DFT results

DFT (r2SCAN) run on HfZr5P6 (space group C2/m, no. 12), Zr-site W (site 3 of 3), 1 in 15 finished: density of states within about 0.4 eV of the Fermi level = 0.499 states/eV per atom
DFT (PBEsol) run on SiSn (space group P1, no. 1), Sn-site As (next to 2 Si and 2 Sn), 1 in 16 finished: density of states within about 0.4 eV of the Fermi level = 0.208 states/eV per atom
DFT (PBEsol) run on YPt2Al3 (space group P-3m1), Sn substituting for Al, 1 in 27 finished: density of states within about 0.4 eV of the Fermi level = 0.373 states/eV per atom
SOGGA run on Pd2Au2Al (space group I4/mmm, no. 139), Al-site In, 1 in 5 finished: density of states within about 0.4 eV of the Fermi level = 0.311 states/eV per atom
HISS run on Sc6Ru5Co (space group Immm) finished: density of states within about 0.4 eV of the Fermi level = 0.457 states/eV per atom
DFT (PBEsol) run on CrRu2Sn (space group R-3m) finished: density of states within about 0.4 eV of the Fermi level = 0.516 states/eV per atom, largest spin moment on one atom = 2.328 μB
DFT (PBEsol) run on VRuCoSi3 (space group R3m), Cu substituting for Ru, 1 in 4 finished: density of states within about 0.4 eV of the Fermi level = 0.593 states/eV per atom
hybrid DFT (HSE06) run on Ba2Pt3AuGa4 (space group P-4m2, no. 115) finished: density of states within about 0.4 eV of the Fermi level = 0.465 states/eV per atom
r2SCAN+D3(BJ) run on In4Sb3Se (space group I-42m, no. 121), neutral Se vacancy, 32-atom cell finished: density of states within about 0.4 eV of the Fermi level = 0.161 states/eV per atom
DFT (PBEsol) run on HfZr4Zn5 (space group P4/mmm, no. 123), Hf-site Mo, 1 in 4 finished: density of states within about 0.4 eV of the Fermi level = 0.576 states/eV per atom
HISS run on La2PdSi3 (space group Fmmm, no. 69), neutral Si-on-Pd antisite defect, 24-atom cell finished: density of states within about 0.4 eV of the Fermi level = 0.282 states/eV per atom
WC run on Ag3AuSn (space group Cm, no. 8) finished: density of states within about 0.4 eV of the Fermi level = 0.276 states/eV per atom